formula & symmetry & system & functional & result \\
\hline
Ti-Fe-Co compound TiFe$_{2}$Co$_{5}$ & I4/mmm, tetragonal & - & PBEsol & electronic density of states near the Fermi level (within about 0.4 eV) 1.034 states/eV per atom; spin polarisation in the vicinity of the Fermi level -61.41 %; largest on-site spin moment 2.667 μB \\
(110) HgAg$_{2}$GeS$_{2}$Se$_{2}$ surface & Fmm2, orthorhombic & 5.8 Å film & HSE06 & surface energy 0.37 J/m2 \\
AlZnAsSe & R3m, rhombohedral & - & HSE06 & calculated smallest valence-to-conduction band gap at the same k-point 2.383 eV \\
iridium bismuth selenide (IrBiSe) & P2$_{1}$3, cubic & (001) face, 9.4 Å film & HSE06 & mean NN distance 2.506 angstrom; slab thickness d between the centres of the outermost atoms 8.015 angstrom; minimum interatomic distance 2.366 angstrom \\